At the HSE06 on r2SCAN geometries level, a Ga atom (bonded to 4 O at 1.84 to 1.86 Å) in amorphous InGaZnO4 of low density (4.75 g/cm³) (defect-free, quenched sample 3) (remark: such values missed their lab check; a learned potential made the glass) shows a ⁷¹Ga C_Q of -4.4 MHz.
According to LAK on r2SCAN geometries, a Ga atom (bonded to 4 O; 3.80 Å from the defect) at an O vacancy (charge +2; the missing O was bonded to 4 Zn; nearest metals Zn at 2.4 Å, Zn at 2.5 Å, Zn at 2.5 Å, Zn at 2.7 Å and Zn at 3.6 Å) in amorphous Ga-Zn oxide (Ga:Zn = 1:5) (remark: such values missed their lab check; a learned potential made the glass) has a ⁷¹Ga C_Q of 29.9 MHz.
At the DFT-r2SCAN level, a Ga atom (bonded to 4 O; 2.12 Å from the defect) at an O vacancy (charge +2; the missing O was bonded to 1 In and 2 Ga; nearest metals In at 1.8 Å, Ga at 2.1 Å, Ga at 2.9 Å, Zn at 3.2 Å and Ga at 3.3 Å) in amorphous In-Ga-Zn oxide (In:Ga:Zn = 1:2:1) (remark: such values missed their lab check; a learned potential made the glass) shows a ⁷¹Ga C_Q of 22.1 MHz and an asymmetry parameter η of the electric field gradient tensor of 0.30.
According to DFT-r2SCAN, a Ga atom (with a share of the trapped electrons; neighbours O at 1.92, 1.96, 2.03 and 2.18 Å; nearest metal Ga at 2.48 Å; 4.47 Å from the defect) at interstitial H (charge -1; as a hydroxyl; nearest metals Ga at 2.4 Å, Ga at 2.4 Å, In at 2.5 Å, In at 2.6 Å and Ga at 3.0 Å) in amorphous In-Ga-O with In:Ga = 1:5 (remark: such values missed their lab check; a learned potential made the glass; metals trap two of the electrons, and in HSE06 such forms are almost never as stable as charge +1) has a ⁷¹Ga C_Q of -24.0 MHz and an asymmetry parameter η of the electric field gradient tensor of 0.84.
According to LAK on r2SCAN geometries, a Ga atom (bonded to 5 O at 1.87 to 2.02 Å) in amorphous In-Ga oxide (In:Ga = 3:1) (defect-free, quenched sample 1) (remark: such values missed their lab check; a learned potential made the glass) has a ⁷¹Ga C_Q of 16.5 MHz.
At the LAK on r2SCAN geometries level, a Ga atom (bonded to 6 O; 3.25 Å from the defect) at an O vacancy holding two H (charge 0; as two H on metals; the missing O was bonded to 1 In and 2 Ga; nearest metals Ga at 1.8 Å, In at 2.1 Å, Ga at 2.9 Å, Ga at 3.0 Å and Ga at 3.3 Å) in amorphous In-Ga-O with In:Ga = 1:1 (remark: such values missed their lab check; a learned potential made the glass; includes a lasting rearrangement of the glass) shows a ⁷¹Ga C_Q of -12.2 MHz.
According to LAK on r2SCAN geometries, a Ga atom (bonded to 4 O; 3.86 Å from the defect) at an O vacancy (charge 0; the missing O was bonded to 1 In, 1 Ga and 1 Zn; nearest metals Zn at 1.5 Å, Ga at 1.7 Å, In at 2.1 Å, Ga at 2.9 Å and Zn at 3.5 Å) in amorphous In-Ga-Zn-O (In:Ga:Zn = 2:1:1) (remark: such values missed their lab check; a learned potential made the glass; the sign means little, as η is near 1) has a ⁷¹Ga C_Q of 19.4 MHz.
According to LAK on r2SCAN geometries, a Ga atom (bonded to 4 O; 3.72 Å from the defect) at interstitial H (charge -1; as a hydroxyl; nearest metals Ga at 2.4 Å, Zn at 2.6 Å, In at 2.9 Å, Zn at 3.0 Å and Zn at 3.0 Å) in amorphous In-Ga-Zn-O (In:Ga:Zn = 1:3:2) (remark: such values missed their lab check; a learned potential made the glass; metals trap two of the electrons, and in HSE06 such forms are almost never as stable as charge +1; includes a lasting rearrangement of the glass) has a ⁷¹Ga C_Q of 27.3 MHz.
According to HSE06 on r2SCAN geometries, a Ga atom (bonded to 6 O; to 5 O without the defect; 3.86 Å from the defect) at interstitial H (charge -1; as H on metal; nearest metals Zn at 1.6 Å, Zn at 2.0 Å, Ga at 2.5 Å, In at 3.2 Å and In at 3.2 Å) in amorphous In-Ga-Zn-O (In:Ga:Zn = 4:2:3) (remark: such values missed their lab check; a learned potential made the glass; usually not the lowest form at this charge) has a ⁷¹Ga C_Q of 20.8 MHz.
According to HSE06 on r2SCAN geometries, a Ga atom (bonded to 4 O; 3.46 Å from the defect) at interstitial H (charge -1; as a hydroxyl; nearest metals Ga at 2.4 Å, In at 2.4 Å, Zn at 2.6 Å, In at 2.8 Å and In at 3.1 Å) in amorphous In-Ga-Zn-O (In:Ga:Zn = 10:1:1) (remark: such values missed their lab check; a learned potential made the glass; metals trap two of the electrons, and in HSE06 such forms are almost never as stable as charge +1; includes a lasting rearrangement of the glass; the sign means little, as η is near 1) has a ⁷¹Ga C_Q of -17.3 MHz.
According to HSE06 on r2SCAN geometries, a Ga atom (bonded to 4 O; 2.97 Å from the defect) at interstitial H (charge -1; as H on metal; nearest metals Ga at 1.6 Å, Ga at 2.8 Å, Ga at 2.9 Å, Ga at 3.0 Å and Ga at 3.2 Å) in amorphous Ga2O3 (remark: such values missed their lab check; a learned potential made the glass; usually not the lowest form at this charge) has a ⁷¹Ga C_Q of 23.6 MHz.
At the DFT-r2SCAN level, a Ga atom (bonded to 4 O at 1.82 to 1.88 Å) (the higher in coupling of 2 such) in amorphous In-Ga-Zn oxide (In:Ga:Zn = 2:1:2) (defect-free, quenched sample 1) (remark: such values missed their lab check; a learned potential made the glass) shows a ⁷¹Ga C_Q of -11.6 MHz and an asymmetry parameter η of the electric field gradient tensor of 0.27.
According to HSE06 on r2SCAN geometries, a Ga atom (bonded to 4 O at 1.80 to 1.85 Å) in amorphous In-Ga-Zn oxide (In:Ga:Zn = 2:2:1) (defect-free, quenched sample 2) (remark: such values missed their lab check; a learned potential made the glass) has a ⁷¹Ga C_Q of -15.9 MHz.
At the HSE06 on r2SCAN geometries level, a Ga atom (bonded to 4 O; 2.40 Å from the defect) at an O vacancy holding one H (charge +1; as H on metal; the missing O was bonded to 3 Ga; nearest metals Ga at 1.9 Å, Ga at 2.4 Å, Ga at 2.6 Å, Ga at 3.0 Å and Zn at 3.3 Å) in amorphous Ga-Zn-O with Ga:Zn = 2:1 (remark: such values missed their lab check; a learned potential made the glass; includes a lasting rearrangement of the glass; the sign means little, as η is near 1) shows a ⁷¹Ga C_Q of 15.1 MHz.